Calculations on tetragonal SnHg₂SiAs₄ in I4̄ with r2SCANh yield a V/N of 26 Å3/atom.
Calculations on Mg2PbSiP4 in I-4 with r2SCAN yield a V/N of 24 Å3/atom.
Calculations on Mg3MoO6 in R-3 with r2SCAN yield a V/N of 11 Å3/atom.
Calculations on tetragonal VScSi in P4/nmm with r2SCAN yield a V/N of 17 Å3/atom.
With vdW-DF-cx, we obtain for Ba7LaRh3 in Cm a V/N of 42 Å3/atom.
With r2SCAN, we obtain for hexagonal AlTi₄CO₂ in P6₃/mmc a V/N of 11 Å3/atom.
With HSE06, we obtain for CuInSeS in I212121 a V/N of 23 Å3/atom.
With r2SCAN+rVV10, we obtain for tetragonal Nd₄Na₅Si₄O₁₆F in I4̄ a V/N of 13 Å3/atom.